Calculated properties

| crystal | case | functional | remark | clamped-ion permittivity ε_∞,a | b-axis optical permittivity | cc component of the high-frequency dielectric tensor ε_∞ |
|---|---|---|---|---|---|---|
| B1 BaO | stress-free, space group Fm-3m, pseudocubic axes a ≤ b ≤ c | PBEsol on r2SCAN+rVV10 geometries | this method missed its lab check | 4.27 | 4.27 | 4.27 |
| Zr-substituted perovskite SrTiO3 (6 Zr on Ti sites per 8 formula units) | one SQS realization, zero-stress geometry, s.g. P21, a ≤ b ≤ c in pseudocubic notation | PBEsol on r2SCAN+rVV10 geometries | this method missed its lab check | 4.95 | 4.97 | 4.81 |
| perovskite CaTiO3 with 2 La for Ca and 2 Al for Ti in 8 formula units | one quasi-random cell, stress-free, space group P1, pseudocubic axes a ≤ b ≤ c | PBEsol | the same calculation in PBEsol on the r2SCAN+rVV10 structure missed its lab check | 5.64 | 5.63 | 5.71 |
| rutile-type TiO2 with 2 substitutional Pb on the Ti sublattice and 2 vacancies on the O sublattice per 8-formula-unit cell | most stable configuration found, cell and ions fully relaxed, Cm symmetry, ideal rutile axes (a ≤ b) | PBEsol | the same calculation in PBEsol on the r2SCAN+rVV10 structure missed its lab check; the rutile cell is probably only metastable; the rutile cell is partly reconstructed | 6.97 | 6.97 | 6.84 |
| SrSnO3 in its perovskite form | Pnma, stress-free, axes a_pc ≤ b_pc ≤ c_pc | PBEsol on r2SCAN+rVV10 geometries | this method missed its lab check | 4.43 | 4.45 | 4.45 |
| TiO2 (structure type: anatase) | sp. gr. I41/amd, zero applied stress, in the ideal anatase basis with b ≥ a | LDA | the same calculation in PBEsol on the r2SCAN+rVV10 structure missed its lab check | 6.90 | 6.90 | 6.28 |
| rutile TiO2 supercell (8 formula units) with 1 Hf substituting for Ti | coherent (101) epitaxy on MoO2, film symmetry P1, in the basis of the undistorted rutile cell | PBEsol | the same calculation in PBEsol on the r2SCAN+rVV10 structure missed its lab check; for one orientation of the dopants | 6.05 | 6.30 | 7.83 |
| rock-salt MgO with 5 Be for Mg in 16 formula units | lowest arrangement found, stress-free, space group P1, pseudocubic axes a ≤ b ≤ c | LDA | the same calculation in PBEsol on the r2SCAN+rVV10 structure missed its lab check; the rock-salt cell is probably only metastable | 3.13 | 3.14 | 3.12 |
| Ruddlesden-Popper phase Sr3Ti2O7 | (001) film clamped to the lattice of SrRuO3, space group I4/mmm, the ideal Ruddlesden-Popper cell's axes a ≤ b | LDA | the same calculation in PBEsol on the r2SCAN+rVV10 structure missed its lab check | 5.54 | 5.54 | 5.29 |
| SrTiO3 in its perovskite form | (001) film clamped to the lattice of BaSnO3, space group Ima2, pseudocubic axes a ≤ b | PBEsol | the same calculation in PBEsol on the r2SCAN+rVV10 structure missed its lab check | 4.98 | 4.98 | 5.45 |
| anatase TiO2 with 1 Si for Ti in 16 formula units | stress-free, space group P-4m2, the ideal anatase cell's axes a ≤ b | LDA | the same calculation in PBEsol on the r2SCAN+rVV10 structure missed its lab check | 6.66 | 6.66 | 6.14 |
| (Al, Cl) co-doped rutile TiO2 with 1 Al replacing Ti and 1 Cl replacing O in 8 formula units | most stable configuration found, cell and ions fully relaxed, Cm symmetry, ideal rutile axes (a ≤ b) | PBEsol on r2SCAN+rVV10 geometries | this method missed its lab check | 6.20 | 6.20 | 7.35 |
| rocksalt MgO with 2 Mg replaced by Be in a supercell of 16 formula units | single SQS, (001) film under -1% biaxial strain, space group P1, pseudocubic axes a ≤ b | PBEsol on r2SCAN+rVV10 geometries | this method missed its lab check | 3.16 | 3.18 | 3.19 |
| SrHfO3 in its perovskite form | (001) epilayer, +2% equibiaxial strain, Pnma, pseudocubic axes chosen so that a ≤ b | r2SCAN+rVV10 | not checked against measurements; from finite fields, so perhaps 2-3% low | 4.07 | 4.07 | 4.02 |
| Ba-substituted perovskite SrTiO3 (3 Ba on Sr sites per 4 formula units) | lowest arrangement found, (111) film at +2% biaxial strain, space group Pm, pseudocubic axes a ≤ b ≤ c | PBEsol on r2SCAN+rVV10 geometries | this method missed its lab check; for one orientation of the dopants | 5.70 | 5.67 | 5.67 |
| rutile cell of 8 TiO2 formula units with 1 Ti replaced with Mg and 1 O atom removed | (110) epilayer, 0% biaxial strain, most stable atomic arrangement identified, sp. gr. Cm, ideal rutile crystal axes chosen so that a ≤ b | PBEsol on r2SCAN+rVV10 geometries | this method missed its lab check; for one orientation of the dopants | 6.05 | 6.05 | 6.85 |
| rutile cell of 16 TiO2 formula units with 2 Ti replaced with Al and 1 O atom removed | epitaxial (100) film at a biaxial strain of +1%, most stable of the arrangements tested, P1 structure, in the ideal rutile frame | LDA | the same calculation in PBEsol on the r2SCAN+rVV10 structure missed its lab check; the rutile cell can't hold a distortion that may lower it | 6.23 | 6.37 | 7.73 |
| (La, Ta) co-doped rutile TiO2 with 1 La and 1 Ta on Ti sites in 8 formula units | lowest in energy of the arrangements tried, relaxed to σ_ij = 0, P1 space group, indexed on the ideal rutile cell with a ≤ b | PBEsol on r2SCAN+rVV10 geometries | this method missed its lab check; the rutile cell is partly reconstructed | 5.35 | 5.39 | 6.55 |
| Zr-substituted perovskite SrTiO3 (1 Zr on Ti sites per 4 formula units) | (111) film biaxially strained by +2%, P1 structure, pseudo-cubic cell with a ≤ b ≤ c | PBEsol on r2SCAN+rVV10 geometries | this method missed its lab check; for one orientation of the dopants | 5.48 | 5.52 | 5.40 |
| a (100) superlattice of rutile TiO2 and ZrO2 | 3 and 3 cation planes in turn, stress-free, space group P2, the ideal rutile cell's axes | LDA | the same calculation in PBEsol on the r2SCAN+rVV10 structure missed its lab check | 5.87 | 5.99 | 6.33 |
| perovskite CaTiO3 with 6 Sn for Ti in 8 formula units | one quasi-random cell, stress-free, space group P21, pseudocubic axes a ≤ b ≤ c | LDA | the same calculation in PBEsol on the r2SCAN+rVV10 structure missed its lab check | 4.60 | 4.64 | 4.61 |
| rocksalt MgO with 4 Mg replaced by Be in a supercell of 16 formula units | single SQS, (001) film under -2% biaxial strain, space group P1, pseudocubic axes a ≤ b | PBEsol on r2SCAN+rVV10 geometries | this method missed its lab check | 3.15 | 3.16 | 3.19 |
| Ruddlesden-Popper phase Ca3Zr2O7 | (001) film at +2% biaxial strain, space group Cmc21, the ideal Ruddlesden-Popper cell's axes a ≤ b | PBEsol on r2SCAN+rVV10 geometries | this method missed its lab check | 4.40 | 4.40 | 4.27 |
| CaTiO3 in its perovskite form | P21/m phase in a (001) film epitaxially constrained to the SrVO3 lattice, pseudocubic setting with a ≤ b | LDA | the same calculation in PBEsol on the r2SCAN+rVV10 structure missed its lab check | 6.31 | 6.30 | 6.31 |
| (Lu, F) co-doped anatase TiO2 (1 Lu_Ti + 1 F_O in 8 f.u.) | lowest arrangement found, stress-free, space group Cmm2, the ideal anatase cell's axes a ≤ b | PBEsol | the same calculation in PBEsol on the r2SCAN+rVV10 structure missed its lab check | 5.79 | 6.22 | 5.65 |
| La/Na-substituted SrTiO3 in the perovskite structure (1 Sr-site La and 1 Sr-site Na per 4 f.u.) | zero-stress geometry in P1, lowest-energy atomic arrangement found, axes chosen so that a_pc ≤ b_pc ≤ c_pc | PBEsol | the same calculation in PBEsol on the r2SCAN+rVV10 structure missed its lab check | 6.26 | 6.30 | 6.25 |
| rutile TiO2 supercell (8 formula units) with 1 Sn substituting for Ti | coherent (110) epitaxy on MoO2, film symmetry Cm, indexed on the ideal rutile cell with a ≤ b | PBEsol on r2SCAN+rVV10 geometries | this method missed its lab check | 6.07 | 6.07 | 7.51 |
| rutile phase of TiO2 | (111)-oriented film at 50% of the full misfit strain on RhO2, C2/m symmetry, axes of the ideal rutile cell, a ≤ b | PBEsol on r2SCAN+rVV10 geometries | this method missed its lab check; its symmetry isn't settled | 7.39 | 7.39 | 8.75 |
| rutile TiO2 with 2 Sc for Ti and 1 O vacancy in 8 formula units | lowest arrangement found, (110) film at +2% biaxial strain, space group Cm, the ideal rutile cell's axes a ≤ b | PBEsol | the same calculation in PBEsol on the r2SCAN+rVV10 structure missed its lab check; for one orientation of the dopants | 5.88 | 5.88 | 6.58 |
| Hf-substituted perovskite SrTiO3 (1 Hf on Ti sites per 4 formula units) | film orientation: (001), biaxial strain: +1%, SG: P1, axes: pseudocubic, a ≤ b | LDA | the same calculation in PBEsol on the r2SCAN+rVV10 structure missed its lab check; for one orientation of the dopants | 5.52 | 5.51 | 5.59 |
| rutile TiO2 supercell (8 formula units) with 1 Hf substituting for Ti | (110) film with in-plane lattice parameters fixed to those of RuO2, P1 symmetry, ideal rutile axes ordered a ≤ b | PBEsol | the same calculation in PBEsol on the r2SCAN+rVV10 structure missed its lab check; for one orientation of the dopants | 7.04 | 7.05 | 8.00 |
| perovskite BaTiO3 with 2 La substituting for Ba and 1 Ba vacancy per 8 formula units | most favorable arrangement found, cell and ions relaxed, space group Cm (No. 8), referred to pseudo-cubic axes a ≤ b ≤ c | LDA | the same calculation in PBEsol on the r2SCAN+rVV10 structure missed its lab check | 6.51 | 6.61 | 6.61 |